[PBE] PtSTe in P3m1, Sb substituting for Te, 1 in 9: substitution energy = -0.16 eV
[PET-OMat-S (machine-learned potential)] Pd₂TeS₃(001) surface in P2₁, thickness t = 6.2 Å (remark: doubtful: the cells may differ in a second way, such as a distortion that only some of them made, so their differences needn't come from the stated change): surface energy = -0.06 J/m²
[LDA] Heusler Ni₂ZnGe, neutral germanium monovacancy (V_{Ge}), 32-atom simulation cell, with respect to the elemental phases (remark: doubtful: it includes the strain energy of another functional's geometry): defect formation energy = 2.30 eV
[PBE] CaSi₂ in P4₃32, neutral calcium monovacancy (V_{Ca}), cell size N_atoms = 24: mean outward shift of the defect site's first shell of neighbours = -0.018 Å, largest shift of a host atom = 0.127 Å
[r2SCAN] Sc₂AlGaO₆ in R3 (remark: doubtful: it includes the strain energy of another functional's geometry): energy of mixing from ScAlO3 and ScGaO3 in the R32 structure = -2.253 meV/atom
[vdW-DF-cx] TiO₂(B), (100) facet, thickness t = 17.5 Å (remark: doubtful: a label or description may not fit the structure that was computed): calculated band gap = 1.68 eV [lab value: TiO2 (TiO2 (B), C2/m): band gap 3.0 eV (n-type)]
[PW91] LiNbO₂ in Cmcm, nitrogen incorporated on the oxygen sublattice (N_{O}), 25% N-doped, under -1% (112̄0) epitaxial strain (remark: doubtful): calculated widest gap near the Fermi level = 0.811 eV
[PBE] B1 HfN(110) surface, thickness t = 19.3 Å: work function = 3.66 eV [lab value: HfN (Fm-3m): work function 3.7 eV]